compound  space group  functional  ΔH_f [eV per atom]  experiment
Al₂GeSiTc₂  C2, monoclinic  DFT-r2SCAN  -0.53  -
Al  Fm3̄m, cubic  DFT-PBE  0.00  -
TaSe2Cl2  P-1  r2SCAN+rVV10  -1.10  -
B₃BrO₁₀Pb₆  Pbcm, orthorhombic  DFT-r2SCAN  -1.80  -
B1 CV  -  r2SCAN+rVV10  -0.56  formation enthalpy -102.6 kJ/mol (NaCl type)
GeNO₂Sc  C2/m, monoclinic  DFT-HSE06  -2.04  -
BaIr₂P₂  I4/mmm, tetragonal  DFT-r2SCAN  -0.98  -
ilmenite-type O₃TiZn  -  r2SCAN+rVV10  -2.71  formation enthalpy -309.1 kcal/mol (298 K)
O₄ScV  Cmcm, orthorhombic  DFT-r2SCAN  -3.12  -
InLaPt  P6̄2m, hexagonal  DFT-r2SCAN  -1.10  -
HfS₃Tl₂  P2₁/m, monoclinic  r2SCAN+rVV10  -1.17  -
LaRhGe  P4/nmm  DFT-r2SCAN  -0.93  -